Within MACE-MPA-0 (machine-learned potential), tetragonal Au$_{2}$In [I4/mmm] is found to have a volume of 20 Å³ per atom.

Cs2Pb2Cl3Br3 [Pmmm] was studied in DFT-PBEsol, where its min. optical phonon freq. at Γ (imag. as negative) equals -30.88 1/cm.

CaAlGaSe4 [I-4] was studied in DFT-r2SCAN, where its hole effective mass (harmonic mean over directions) equals 0.863 m_0.

rhombohedral PbCd$_{3}$Se$_{4}$ [R3m] was studied in DFT-PBE, where its volume equals 32 Å³ per atom.

Within PET-OMAD-S (machine-learned potential), Cd3HgTe4 [Cm] (-0.5% biaxial strain in the (010) plane) is found to have a volume of 34 Å³ per atom.

Ag5FCl4 [I4/mmm] (+3% biaxial strain in the (100) plane) was studied in GFN1-xTB (tight binding), where its strain energy per atom equals 8.199 meV per atom and its mean biaxial stress (tension positive) equals 1.962 GPa.

tetragonal ordered Cd$_{0.5}$Hg$_{0.5}$O [P4/mmm] (+0.75% uniaxial strain along [100]) was studied in DFT-PBE, where its density of states within about 0.2 eV of the Fermi energy equals 0.152 states/eV per atom, its ⟨v$_{F}$⟩ equals 3.390 10⁵ m/s, its strain energy per atom equals 0.239 meV per atom and its uniaxial stress (tension positive) equals 0.707 GPa.

Within PET-MAD-S 1.6+D3(BJ) (machine-learned potential), cubic perovskite cesium cadmium fluoride [Pm$\bar{3}$m] (+1% uniaxial strain along [110]) is found to have a min. optical phonon freq. at Γ (imag. as negative) of 81.25 1/cm.

Within PET-OMat-S (machine-learned potential), NaVP2S7 [C2, no. 5] (remark: without LO-TO splitting) is found to have an ω$_{max}$(Γ) of 565 1/cm.

monoclinic ordered Ta$_{0.5}$Nb$_{0.5}$N [C2/m] (at 1.5 GPa) was studied in DFT-r2SCAN, where its calculated band gap equals 0.0 eV.

trigonal In$_{3}$P$_{2}$As [P3m1] was studied in DFT (LDA) (remark: without LO-TO splitting), where its ω$_{max}$(Γ) equals 328 1/cm.

Within PET-OMAD-S+D3(BJ) (machine-learned potential), rhombohedral In$_{2}$NCl [R3m] is found to have a min. optical phonon freq. at Γ (imag. as negative) of -33.33 1/cm.

In2CuSn [Fm-3m] was studied in MS2, where its calculated band gap equals 0.0 eV.

tetragonal SiSe$_{2}$ (silicon diselenide) [I$\bar{4}$2d] was studied in HSE06@PBE, where its calculated band gap equals 3.4 eV. Experiment gives SiSe2 (phase not stated) a band gap of 2.4 eV.

Within DFT (LDA), hexagonal CaCuP [P6$_{3}$/mmc] is found to have a formation enthalpy of -0.9 eV/atom.

Mo4S7Se [Cm] (+1.5% uniaxial strain along [010]) was studied in GFN1-xTB (tight binding) (remark: doubtful: it relaxed to a cell whose proportions differ from the given one's by over 8%), where its strain energy per atom equals 1.643 meV per atom and its uniaxial stress (tension positive) equals 1.893 GPa.